First-principles data

At the r²SCAN+rVV10 level, a single Ti adatom at an A step (with a square microfacet) of Re(0001) shows a closest Re contact distance at the base of the step of 2.54 Å, a q_Bader at the step foot of 1.11 e and an absolute value of the Hirshfeld magnetic moment at the step's foot of 0.00 Bohr magnetons.